- O_i point defect near the interface of a-Al$_2$O$_3$ on a-In$_3$GaZn$_2$O$_8$, 1.4 Å into the amorphous Al$_2$O$_3$ layer from interface #2, charge-+2 geometry bonded to 1 Al + 2 O, charge--2 geometry bonded to 3 Al + 1 In: HSE06 hybrid DFT (remark: one site in one model; a metastable level; includes a wider rearrangement of the stack; this method missed its lab check) E$_t$ − E$_v$ (-1/-2), a-In$_3$GaZn$_2$O$_8$ 1.22 eV, E$_C$ − E$_t$ (-1/-2, a-In$_3$GaZn$_2$O$_8$) 1.04 eV, E$_t$ − E$_v$ (-1/-2), a-Al$_2$O$_3$ 1.66 eV, E$_C$ − E$_t$ (-1/-2, a-Al$_2$O$_3$) 3.78 eV